Computed values

At the r²SCAN level, Cd1 Li2 Se4 Si1 (I-4) shows a lowest optical phonon frequency at Γ (imaginary shown as negative) of 59.12 cm⁻¹.
According to PET-OMat-S+D3(BJ) (machine-learned potential), Cd2 Hg1 S3 (I-4m2) ((001)-plane biaxial strain: +2%) has a lowest optical phonon frequency at Γ (imaginary shown as negative) of 33.37 cm⁻¹.
According to SevenNet-0 (machine-learned potential), Nb1 O6 Sn1 Sr2 (P4/mmm) has a lowest optical phonon frequency at Γ (imaginary shown as negative) of 36.74 cm⁻¹.
According to PET-MAD-S 1.6 (machine-learned potential), Ag2 C1 Mg2 S1 (P4mm) has a lowest optical phonon frequency at Γ (imaginary shown as negative) of -82.33 cm⁻¹.
According to GGA-PBEsol, CdZnGa4O8 (F-43m) (at 10 GPa) has a lowest optical phonon frequency at Γ (imaginary shown as negative) of 124.9 cm⁻¹, a mean electronic dielectric constant ε_∞ of 4.228, a static refractive index n(0) averaged over directions of 2.056 and a birefringence n_∥ − n_⊥ relative to the optic axis of 0.000.
At the GGA-PBE level, MgZnSe2 (P3m1) (+0.8% biaxial strain in the (0001) plane) shows a lowest optical phonon frequency at Γ (imaginary shown as negative) of 53.44 cm⁻¹ and a mean electronic dielectric constant ε_∞ of 5.888.
At the PET-OMat-S (machine-learned potential) level, Sc2ZnPb (P4/mmm) (+4.5% uniaxial strain along [100]) shows a lowest optical phonon frequency at Γ (imaginary shown as negative) of 78.42 cm⁻¹.
According to MACE-MPA-0 (machine-learned potential), HfZr3S8 (I-42m) has a lowest optical phonon frequency at Γ (imaginary shown as negative) of -54.52 cm⁻¹.
According to PET-MAD-S 1.6 (machine-learned potential), HfTa2 (Fd-3m) (on the lattice of HfV2) has a lowest optical phonon frequency at Γ (imaginary shown as negative) of 93.43 cm⁻¹.
According to PET-OMat-S (machine-learned potential), B2 Fe3 Pt1 (Fmm2) has a lowest optical phonon frequency at Γ (imaginary shown as negative) of -119.5 cm⁻¹.
At the SevenNet-l3i5+D3(BJ) (machine-learned potential) level, As1 Au3 Se3 (R3c) shows a lowest optical phonon frequency at Γ (imaginary shown as negative) of 24.22 cm⁻¹.
According to GGA-PBE, O1 Zn1 (P6422) has a lowest optical phonon frequency at Γ (imaginary shown as negative) of 48.82 cm⁻¹.
At the MACE-MPA-0 (machine-learned potential) level, As2 C1 Ca3 Ta1 (P-6m2) shows a lowest optical phonon frequency at Γ (imaginary shown as negative) of 35.06 cm⁻¹.
According to GFN1-xTB (tight binding), ordered Si0.5Ge0.5 (Pmm2) (+3% (001) biaxial strain, out-of-plane dimension fixed) has a lowest optical phonon frequency at Γ (imaginary shown as negative) of 64.46 cm⁻¹.
At the r2SCAN+rVV10 level, In2 S3 (R-3m) ((0001)-plane biaxial strain: +0.75%) shows a lowest optical phonon frequency at Γ (imaginary shown as negative) of -88.55 cm⁻¹.
At the revPBE level, hcp Ni (P63/mmc) (-1.5% biaxial strain in the (0001) plane) shows a lowest optical phonon frequency at Γ (imaginary shown as negative) of 121.3 cm⁻¹.
At the EAM (force field) level, Ni5 Pd2 (Immm) shows a lowest optical phonon frequency at Γ (imaginary shown as negative) of 67.68 cm⁻¹.
According to PBE+D3(BJ), ordered Mo0.5W0.5S2 (P-6m2) ((0001)-plane biaxial strain: +1%) has a lowest optical phonon frequency at Γ (imaginary shown as negative) of 33.56 cm⁻¹.
According to PET-OMat-S (machine-learned potential), CuAu-type CuInTe2 has a lowest optical phonon frequency at Γ (imaginary shown as negative) of 43.79 cm⁻¹.
According to SevenNet-0 (machine-learned potential), YInGa6N8 (C2/m) has a lowest optical phonon frequency at Γ (imaginary shown as negative) of -230.0 cm⁻¹.
According to GGA-PBE, Cd3 S1 Se1 Te1 (P3m1) has a lowest optical phonon frequency at Γ (imaginary shown as negative) of 28.36 cm⁻¹.
At the GGA-PBE level, Al2 Ni1 Rh1 (P4/mmm) (external pressure of 6 GPa) shows a lowest optical phonon frequency at Γ (imaginary shown as negative) of 156.3 cm⁻¹.
At the GGA-PBEsol level, ordered Ba0.5Sr0.5Al4 (Cmmm) shows a lowest optical phonon frequency at Γ (imaginary shown as negative) of 64.80 cm⁻¹.
According to BLYP+D3(BJ), B4 MgO (at the lattice parameters of ZnO) has a lowest optical phonon frequency at Γ (imaginary shown as negative) of 181.6 cm⁻¹.